When InZnZr₄ (C2/m) is calculated with DFT (PBEsol), the ΔH_f is -0.21 eV/atom. We ran DFT (r2SCAN) on Pd₃Te₄ (C2/m) and found that its mean density of states in a window of roughly ±0.4 eV centred on E_F is 0.492 states/eV per atom, its Voigt–Reuss–Hill shear modulus is 24.88 GPa, its Young's modulus (Voigt–Reuss–Hill average) is 67.52 GPa, its VRH Poisson's ratio is 0.357, its isotropic aggregate V_P is 3.663 km s⁻¹ and its aggregate shear-wave velocity V_S is 1.727 km s⁻¹. We ran DFT-LDA on the (11-20) Ga₂Zn₂Ca₂Sr surface (R-3m) (t_film = 9.0 Å) and found that its vacuum work function is 2.83 eV. When a neutral I vacancy (site 1 of 2) in PtBr2I2 (P-1) (30-atom cell, from the pure elements) is calculated with BEEF-vdW (remark: doubtful: it includes the strain energy of another functional's geometry), the defect formation enthalpy ΔH_f is 1.47 eV.